DFT results

Formula; Symmetry; Theory; Remark; Alloy formation enthalpy from the Pm-3m parent compounds Au3Cu and Hg3Cu [meV/atom]
Hg2AuCu; P4/mmm; r²SCAN; doubtful: the cell and its end members may not have kept one structure; -0.770